DFT results

Compound  Case  Theory  Remark  Ionization potential [eV]
GaSe  sheet, +0.5% uniaxial strain along a shortest lattice vector  PBEsol  -  5.87
Pt4Tl2Bi3Br3  sheet, on the lattice of Pt4Tl2Bi3I3  HSE06@PBE  doubtful  5.54
tin(II) sulfide  2D sheet  PBE  -  4.44
GaInS$_2$  2D sheet  PBEsol  doubtful  6.19
CaSn3O4  sheet, +3% biaxial strain in its plane  HSE06@PBE  doubtful  5.64
nickel dichloride  2D sheet  HSE06  -  8.20
tungsten disulphide  2D sheet, -1% biaxial strain in its plane  HSE06  -  6.16
HfSSe  2D sheet, -1% biaxial strain in its plane  r2SCAN+rVV10  -  6.05
BiSb3Te6  sheet  PW91  -  5.08
MoS$_4$W  2D sheet  r2SCAN  -  6.02
MoReS$_7$SeV$_2$  2D sheet, on the lattice of W2MoReSeS7  r2SCAN  doubtful  5.76
SnSc2Se4  sheet  HSE06  doubtful  6.26
GeS$_2$Sn  2D sheet  r2SCAN  -  4.94
SSe$_5$W$_3$  2D sheet, +1% biaxial strain in its plane  PBE  doubtful  5.14
InS  sheet, +1.6% uniaxial strain in its plane, at right angles to a shortest lattice vector, other dimensions held  PBE+D2  -  6.31
Bi$_2$SeTe$_2$  2D sheet, +1% biaxial strain in its plane  HSE06@PBE  doubtful  6.25
arsenic(III) selenide  2D sheet, -2.4% uniaxial strain along a shortest lattice vector  HSE06+D3(BJ)  -  5.22
MoSSe  sheet, +1% biaxial strain in its plane  PBE0@PBE  -  6.17
bismuth triselenide  2D sheet, +1% biaxial strain in its plane  PBE  -  6.01
SSeSnZn  2D sheet, +2% uniaxial strain in its plane, at right angles to a shortest lattice vector, other dimensions held  HSE06  doubtful  5.33
molybdenum diselenide  2D sheet, +0.75% biaxial strain in its plane  LDA  -  5.66
GeSb$_2$Se$_4$  2D sheet, -1.6% biaxial strain in its plane  vdW-DF-cx  doubtful  4.74
Mo$_2$SSe$_3$  2D sheet, +2% uniaxial strain in its plane, at right angles to a shortest lattice vector, other dimensions held  PBEsol  doubtful  5.38
indium oxychloride  2D sheet  WC  -  7.67
cadmium(II) bromide  2D sheet  HSE06@PBE  -  8.10
ScInS3  sheet  HSE06  doubtful  5.89
antimony(III) sulfide  2D sheet, +4.8% uniaxial strain along a shortest lattice vector  HSE06@PBE  -  6.06
SSe$_3$Zr$_2$  2D sheet  HSE06@PBE  -  6.81
WSeS  sheet  LDA  doubtful  5.32
platinum(IV) sulfide  2D sheet  LDA  -  6.53
AsBrCd$_2$  2D sheet, +2.4% uniaxial strain in its plane, at right angles to a shortest lattice vector, other dimensions held  r2SCAN  doubtful  4.60
ScTeCl  sheet, -2% uniaxial strain along a shortest lattice vector  r2SCAN  -  7.28